Compound & Space group & Case & Method & Change in cell volume [%] \\
\hline
Si2C & P3m1 & at 2 GPa & PBEsol & -1.420 \\
Na2PtO6 & R-3 & at 1.5 GPa & PBE & -2.314 \\
Bi$_{2}$Te & P4/nmm & under 2 GPa & PBE+D3(BJ) & -3.990 \\
tetragonal BaNi2As2 & I4/mmm & at 8 GPa & PBEsol & -8.954 \\
SnSTe & P3m1 & under 4 GPa & PBE+D3(BJ) & -7.809 \\
HfTaC$_{2}$ & P4/mmm & under 20 GPa & PBE & -6.053 \\
Sr$_{2}$TiPbO$_{6}$ & P4/mmm & under 5 GPa & PBEsol & -2.971 \\
SrSnHf$_{2}$O$_{6}$ & P4/mmm & under 4 GPa & PBEsol & -2.130 \\
LuNbO$_{2}$Se$_{2}$ & P$\bar{4}$m2 & under 4 GPa & LDA & -5.435 \\
Ca$_{2}$TiSnO$_{6}$ & P4/mmm & under 6 GPa & r2SCAN & -3.030 \\
rutile TiO2 & P42/mnm & at 3 GPa & PBE & -1.419 \\
Al6NP3Sb2 & P3m1 & at 3 GPa & r2SCAN & -3.612 \\
Mn$_{2}$Sb$_{2}$O$_{5}$ & P$\bar{3}$m1 & under 3 GPa & rev-vdW-DF2 & -3.911 \\
InBNAs & P3m1 & under 1 GPa & rev-vdW-DF2 & -1.967 \\
15R-zinc sulfide & R3m & under 6 GPa & PBEsol & -6.369 \\
ReMo$_3$S$_8$ & P$\bar{6}$m2 & under 1.5 GPa & PBE+D3(BJ) & -2.578 \\